orthorhombic La2OSe2 (space group Cmc21, No. 36), (110) facet, slab thickness = 8.0 Å by hybrid DFT (HSE06) => E_vac − E_VBM 5.55 eV
orthorhombic GaAlNAs (space group Pmn21, No. 31), (100) facet, slab thickness = 13.9 Å by DFT (r2SCAN) => E_vac − E_VBM 5.03 eV
Hf2TiSe6 (space group P-31m), sheet, 2 layers by rVV10 => E_vac − E_VBM 5.51 eV
hexagonal KZnP (space group P-6m2, No. 187), (11-20) facet, slab thickness = 6.0 Å by hybrid DFT (HSE06) => E_vac − E_VBM 4.07 eV
cubic NaLi2Sb (space group Fm-3m, No. 225), (110) facet, slab thickness = 7.2 Å by DFT (r2SCAN) => E_vac − E_VBM 3.98 eV
orthorhombic Ga3NP2 (space group Imm2, No. 44), (010) facet, slab thickness = 10.9 Å by r²SCAN+rVV10 => E_vac − E_VBM 5.46 eV
monoclinic Ga3Al2N2Sb3 (space group Cm, No. 8), (010) facet, slab thickness = 3.8 Å by DFT (r2SCAN) => E_vac − E_VBM 5.38 eV
tetragonal cesium uranate (Cs2UO4) (space group I4/mmm, No. 139), (100) facet, slab thickness = 10.9 Å by DFT (PBEsol) => E_vac − E_VBM 3.40 eV